At the TPSS level, IrMo (R-3m) shows a density of states N(E) averaged over approximately E_F ± 0.2 eV of 0.821 states/eV per atom and an average v_F of 6.277 10⁵ m/s.

According to r2SCAN+SOC, PbNb₅ (Cmmm) (+1% equibiaxial strain in (010)) has a density of states N(E) averaged over approximately E_F ± 0.2 eV of 0.791 states/eV per atom.

At the PBEsol+SOC level, SmB₅C (P4mm) (+1% equibiaxial strain in (001)) shows a density of states N(E) averaged over approximately E_F ± 0.2 eV of 1.176 states/eV per atom, a largest atomic spin magnetic moment of 5.462 μB and a largest orbital moment magnitude on any atom of 1.691 μB.

At the r²SCAN level, Co₇Mn (Fm-3m) (pressure: 9 GPa) shows a density of states N(E) averaged over approximately E_F ± 0.2 eV of 0.594 states/eV per atom, a spin polarisation in the vicinity of the Fermi level of -54.66 % and a largest atomic spin magnetic moment of 3.276 μB.

According to r²SCAN, SnFe₇ (I4/mmm) has a density of states N(E) averaged over approximately E_F ± 0.2 eV of 0.517 states/eV per atom, a spin polarisation in the vicinity of the Fermi level of -34.59 % and a largest atomic spin magnetic moment of 2.721 μB.

According to PBEsol, Pd₅Ag₃ (Imm2) has a density of states N(E) averaged over approximately E_F ± 0.2 eV of 0.912 states/eV per atom.

According to PBEsol, Al₂PtCo₃Ir₂ (Pmmm) has a density of states N(E) averaged over approximately E_F ± 0.2 eV of 1.188 states/eV per atom, a spin polarisation in the vicinity of the Fermi level of -28.05 % and a largest atomic spin magnetic moment of 1.537 μB.

According to PBEsol, cesium hexabromouranate(IV) (Fm-3m) (remark: doubtful) has a density of states N(E) averaged over approximately E_F ± 0.2 eV of 1.123 states/eV per atom and a spin polarisation in the vicinity of the Fermi level of 100 %.